rutile SnO2 (P42/mnm), complex formed by a Zn substitutional on Sn and a Nb substitutional on Sn, charge 0, spin 1/2, about Cs symmetry by HSE06 → combined contribution of all niobium atoms to the net spin magnetisation 0.00 electrons, combined contribution of all oxygen atoms to the net spin magnetisation 1.02 electrons, combined contribution of all tin atoms to the net spin magnetisation -0.01 electrons, combined contribution of all zinc atoms to the net spin magnetisation 0.00 electrons
otherwise H-covered GaN(0001), strained by +3.0% in its plane, reaction NH3(g) + CH3* → NH2* + CH4(g) (exchange with a surface group; the molecule's H atom bonds to the surface group's C atom, and the rest of the molecule stays on the surface) at a surface Ga atom, H on three top atoms in four, a neighbouring Ga bears H, 1.11 nm² cell by r2SCAN+rVV10 → TS distance between the H and C atoms that become bonded 1.27 angstrom, transition-state interatomic distance of the N–H bond broken in the reaction 1.54 angstrom, transition-state interatomic distance of the Ga–C bond broken in the reaction 2.23 angstrom, ν_i(TS), lower bound 884 cm^-1
glassy TiSi2O6, reaction Si-O + H2O → Si-OH + H-O of one molecule with one Si-O bond, at one 1.64 Å bond picked for a low product, with the attacked Si bonded to 4 O, and the leaving O to 1 Si and 1 Ti at an angle of 140° to the bond, in the product by r2SCAN+rVV10 (remark: a learned potential made the glass) → attacked-Si Bader charge 3.25 e, QTAIM charge of the leaving O atom -1.15 e, QTAIM charge of the molecule's O atom -1.47 e, QTAIM charge of the transferred H atom 0.68 e
Si4O5N2-on-silicon system with (001) substrate orientation, Si atom (bonded to 1 H at 1.47 Å, 1 N at 1.71 Å and 2 Si at 2.33 to 2.35 Å; bonded to the added H; 1.2 Å into the Si from the interface) at interstitial H (charge 0; spin moment 1 μB; at the interface) in a stack by HSE06 ΔSCF (remark: atoms' shifts narrowly missed their lab check; one small model of the interface; the mean of any spin-split line; atoms move off their sites; the frozen core made Si's shifts 12% too large in test molecules) → Si 2p binding energy shift with respect to the same atom without the defect -0.98 eV
amorphous In-Ga-Zn oxide (In:Ga:Zn = 2:3:1), In atom (bonded to 6 O; 2.66 Å from the defect) at interstitial H (charge -1; as a hydroxyl; nearest metals Ga at 2.5 Å, In at 2.7 Å, Ga at 2.9 Å, In at 2.9 Å and Ga at 3.1 Å) by LAK on r2SCAN geometries (remark: such values missed their lab check, which had only other elements; a learned potential made the glass; metals trap two of the electrons, and in HSE06 such forms are almost never as stable as charge +1) → ¹¹⁵In nuclear quadrupole coupling constant (C_Q) -184 MHz
amorphous In-Zn oxide (In:Zn = 1:1), Zn atom (bonded to 4 O; 3.55 Å from the defect) at interstitial H (charge -1; as a hydroxyl; nearest metals In at 2.5 Å, In at 2.7 Å, In at 2.8 Å, In at 2.8 Å and In at 3.1 Å) by r2SCAN (remark: not checked against measurements; a learned potential made the glass; it may ionize in a larger cell; metals trap two of the electrons, and in HSE06 such forms are almost never as stable as charge +1; without the cell's charged background, about 0.2 eV higher per unit of positive charge; with the core hole its sign may differ) → initial-state Zn 1s core-level binding energy shift relative to the Zn average in the defect-free film -0.06 eV, Zn 1s BE shift (initial state only, same atom, defective minus pristine) -0.06 eV
gas-phase dissociation InMe2(dmae)⁺ → InMe2 + dmae⁺ (rearranged), dmae: 2-dimethylaminoethoxo by ωB97M-V//ωB97X-D3(BJ) (remark: not checked against measurements) → dissociation energy (T = 0 K) 0.97 eV
In-Ga-Zn oxide (amorphous, 5:1:3 metal atomic ratio), In atom (neighbours O at 2.04, 2.20, 2.21, 2.35 and 2.43 Å; H at 1.89 Å; nearest metal Zn at 3.18 Å; 1.89 Å from the defect) at an O vacancy with one H 3.7 Å away (charge +1; as H on metal; the missing O was bonded to 3 In and 1 Zn; the metals nearest to the vacant site are Zn at 1.6 Å, In at 2.1 Å, In at 2.6 Å, Zn at 3.0 Å and In at 3.0 Å) by HSE06 ΔSCF on r2SCAN geometries (remark: not checked against measurements; a learned potential made the glass; without the cell's charged background, about 0.2 eV higher per unit of positive charge) → ΔE_B(In 3d) with respect to the pristine-film In average 0.13 eV
one extra Sn atom in phosphosilicate glass whose P:Si atomic ratio is 1:8, Fermi level at mid-gap by DD-PBE0 on r2SCAN geometries (remark: not checked against measurements; the glass is a bond-switching model; no lower charge was tried) → charge state with the lowest formation energy 2 e
reaction Zn(C2H5)2(g) + 1/2 [CoCl2]2(g) → Co(s) + ZnCl2(g) + C2H4(g) + C2H6(g) by RPBE//rev-vdW-DF2 (remark: this method missed its lab check, putting depositions too far uphill) → ΔE_rxn (electronic) -1.98 eV, thermodynamic driving force as ΔG of reaction at 200 °C, each gas at 1 bar -2.76 eV, thermodynamic driving force as ΔG of reaction at 300 °C, each gas at 1 bar -2.91 eV, thermodynamic driving force as ΔG of reaction at 400 °C, each gas at 1 bar -3.05 eV
SiH3(NiPr2) adsorbed on bare wurtzite ZnO(10-10), coverage 0.75 per nm², reacted: split into SiC6H16N (on O and Zn) and H (on Zn), 1 Si-H bond opened by r2SCAN+rVV10 (remark: not checked against measurements; other products may be lower) → reaction energy for chemisorption from the gas, with reaction at the surface (negative = exothermic) -2.58 eV
h-BN, complex formed by a C substitutional on N and a B-on-N antisite defect, at the measured lattice, charge 0, spin 1/2, about C1 symmetry, nucleus: N with 3 B at 1.47 to 1.48 Å, 2.76 Å from the atom with the most spin by HSE06 (remark: the sign means little, as η is near 1) → C_Q(¹⁴N) -0.48 MHz, quadrupolar asymmetry parameter η_Q 0.94
H-covered Si(110), reaction Si3H8(g) + H* → SiH3* + Si2H6(g) (exchange with a surface group; the molecule's Si atom gives one of its own H atoms to the leaving group, and takes the surface's) at a surface Si atom, 1.25 nm² cell by HSE06-D3(BJ)//r2SCAN+rVV10 (remark: not checked against measurements) → forward activation energy, maximum minimum-to-transition-state rise 1.82 eV, reverse barrier (largest rise from a minimum to a saddle) 1.86 eV
zinc-blende GaAs, complex formed by a Si substitutional on As and an O substitutional on As, charge -1, spin 1/2, about C1 symmetry, nucleus: Ga with 4 As at 2.45 to 2.46 Å, 4.05 Å from the atom with the most spin, the lower in isotropic coupling's size of 2 such by HSE06 (remark: this charge is never the stable one; the isotropic part lacks core polarization) → Fermi contact term for ⁶⁹Ga 119 MHz, Ga-69 dipolar hyperfine constant A_dip (A∥ = A_iso + 2A_dip) 5.74 MHz
α-cristobalite SiO2(101) with a single-silanol surface concentration of 4.9 × 10¹⁴ cm⁻², reaction Ga-O-H* + LaCp3 → Ga-O-La(C5H5)2* + CpH (next cycle's ligand exchange; following O-H* + GaMe3 → O-GaMe2* + CH4 and then O-GaMe2* + H2O → O-GaMe(OH)* + CH4 and then O-GaMe(OH)* + H2O → O-Ga(OH)2* + CH4; the grafted Ga is bonded to one O and one OH of the surface), 1.63 nm² cell by r2SCAN+rVV10 (remark: not checked against measurements; the reference surface relaxed to a lower form; the starting fragment isn't quite the equation's) → adsorption energy prior to reaction (negative values indicate binding) -1.52 eV, ΔE_rxn (separated reactants → separated products) -0.77 eV, energy of the adsorbed products relative to the separated reactants, prior to desorption -1.68 eV, energy change on desorption of the product molecule (adsorbed → gas) 0.90 eV
dissociation of adsorbed Co(CO)3(NO) into adsorbed Co(CO)2(NO) and CO on the Co/Si-terminated CoSi(100) surface bearing 12.8 H atoms per nm², 1.17 nm² cell by rev-vdW-DF2 (remark: this method missed its lab check on clean surfaces' barriers; the layer rearranges into a higher form than its reference, and a lower one may exist; the barrier may be far too high, as the top wasn't joined to the reactant; no saddle, as the path falls straight to the products) → E_a,app along the proposed path (gas-phase reactant as reference) -0.43 eV
TiSi2 (Cmcm), vacancy-assisted Ir migration, on Ti's site, paired with a vacancy of Ti, axes a < c < b, rich limits set by the pure elements or spontaneous vacancies, ignoring other compounds by r2SCAN (remark: this method missed its lab check; diffusion in real samples may be far faster) → Q with thermal equilibrium vacancies (Ti-rich limit) 6.61 eV, Q with thermal equilibrium vacancies (Si-rich limit) 5.20 eV
Ir(MeCp)(cod) adsorbed on Ir(111) precovered with 5.6 CO per nm², 1.61 nm² cell, cod: 1,5-cyclooctadiene by RPBE//rev-vdW-DF2 (remark: the same calculation in rev-vdW-DF2 missed its lab check on clean surfaces) → adsorption energy, with more negative values meaning stronger binding 0.91 eV, change in E_ads with respect to the pristine surface (positive = less strongly bound) 0.47 eV
bare TiN(100), one impact of a neutral 25 eV Kr atom, incident along the normal, on a line that passes 1.08 Å from N at the top and 1.12 Å from Ti 0.2 Å below the top, slab at 0 K, depths below the host's highest atom, negative above it by r2SCAN molecular dynamics (remark: one trajectory, not a mean) → projectile nearest-neighbour distance after 1.3 fs 4.19 angstrom, projectile nearest-neighbour distance after 9.8 fs 3.57 angstrom, projectile nearest-neighbour distance after 18.4 fs 2.96 angstrom, projectile nearest-neighbour distance after 27.1 fs 2.41 angstrom, projectile nearest-neighbour distance after 36.4 fs 2.01 angstrom, projectile nearest-neighbour distance after 43.3 fs 1.86 angstrom
decomposition of adsorbed Al(CH3)3 to adsorbed Al(CH3)2 and adsorbed CH3 on Mo(110) with 5.3 preadsorbed I atoms per nm², 1.12 nm² cell by RPBE//rev-vdW-DF2 (remark: getting through the layer probably has a higher barrier; DFT didn't follow the whole path) → transition-state energy relative to the gas-phase reactant 1.46 eV
copper interstitial close to the amorphous Al2O3/amorphous InGa3Zn2O8 interface, 1.0 Å into the amorphous InGa3Zn2O8 from interface 2, bonded to 4 O at charge +3, bonded to 2 O at charge +1, Fermi level at the VBM of amorphous InGa3Zn2O8, against fcc Cu by HISS (remark: one site in one model; includes a wider rearrangement of the stack; a hybrid's energy for a metal is a doubtful reference; not checked against measurements) → defect formation energy in charge state +1 -2.45 eV
a bilayer of α-In2Se3-type In2S3 (fourfold side up) on α-In2Se3-type In2S3 (fourfold side down) sliding from AbBcA BcAaB to AbBcA CaBbC stacking, sites lettered from the bottom, anions in capitals by rev-vdW-DF2 (remark: not checked against measurements; this method probably binds layers somewhat too strongly) → interlayer binding energy (in AbBcA BcAaB stacking) 17.00 meV/Å²
Si(CH3)2(NH2)-NHSiH3 + NH4⁺/F⁻ (aqueous Si–N cleavage, SiCN cluster model), 3 further explicit waters, etchant at 1 mol/L, its parts already together, associative path by r2SCAN-D4/SMD//B3LYP-D4 (remark: this method missed its lab check; ωB97M-V's Si-N barriers are far below those from measured etch rates) → Gibbs free energy barrier at 25 °C (largest rise from the reactants or any preceding minimum) 56.5 kJ mol⁻¹, base-10 logarithm of the per-bond Eyring rate in s⁻¹ at 25 °C and a pre-associated etchant concentration of 1 mol L⁻¹ 2.9
amorphous In-Ga-Zn oxide (In:Ga:Zn = 1:2:1), O atom (neighbours Ga at 1.88 Å (which has 4 O), Ga at 1.99 Å (4 O), Zn at 2.11 Å (4 O), Ga at 2.12 Å (4 O); 3.59 Å from the defect) at interstitial H (charge -1; as H on metal; nearest metals Ga at 1.6 Å, In at 2.1 Å, Zn at 2.9 Å, Zn at 3.4 Å and Zn at 3.4 Å) by LAK on r2SCAN geometries (remark: such values missed their lab check; a learned potential made the glass; usually not the lowest form at this charge; includes a lasting rearrangement of the glass) → oxygen-17 quadrupolar coupling C_Q 2.47 MHz, η_Q 0.62